First-principles data

Q: What does BEEF-vdW on rescaled rev-vdW-DF2 geometries give for subsurface interstitial H under the Si-terminated hexagonal MoSi2(10-11) surface (the most weakly bound atom of an adsorbed layer of 9.8 H atoms/nm² (7 per cell), with the others left on the surface, most stable site up to 2.15 Å deep) (remark: the same calculation in rev-vdW-DF2 missed its lab check on pure metals)?
A: The ΔE vs. H(ads) is 1.18 eV.